| crystal | case | method | remark | result |
|---|---|---|---|---|
| OH-terminated amorphous SiO2 (4.1 OH nm⁻²) | (cyclopentadienyl)tris(dimethylamido)hafnium adsorbed on a full inhibitor layer of (dimethylamino)trimethylsilane (bound by SiMe3(NMe2) + H* → SiC3H9* + C2H7N; 2.8 per nm²), less one molecule per cell,, in-plane cell area 1.45 nm² | transition-state theory on HSE06-D3(BJ)//r²SCAN+rVV10 | not checked against measurements; one patch of a glass that a learned potential made; the slab has a lower form; with estimated vibrations | Arrhenius activation energy Ea,des for desorption of the intact molecule, T = 250 °C 0.71 eV; decadic logarithm of the molecular desorption rate constant in s⁻¹ at 150 °C 10.6; decadic logarithm of the molecular desorption rate constant in s⁻¹ at 250 °C 12.2 |
| amorphous Si3N4 with 4.3 NH2 and 4.3 NH per nm² | bis(cyclopentadienyl)dimethylhafnium adsorbed on a full inhibitor layer of acetylacetone (enol) (bound by Hacac + NH2* → C5H7O2* + NH3; 3.4 per nm²), less one molecule per cell,, 1.16 nm² cell | transition-state theory on r²SCAN+rVV10 | not checked against measurements; one patch of a glass that a learned potential made; the slab has a lower form; with estimated vibrations | Arrhenius activation energy Ea,des for desorption of the intact molecule, T = 250 °C 0.70 eV; log10(ν_des / s⁻¹) for desorption of the intact molecule at 250 °C 17.8; decadic logarithm of the molecular desorption rate constant in s⁻¹ at 150 °C 9.4; decadic logarithm of the molecular desorption rate constant in s⁻¹ at 250 °C 11.0; decadic logarithm of the molecular desorption rate constant in s⁻¹ at 350 °C 12.1 |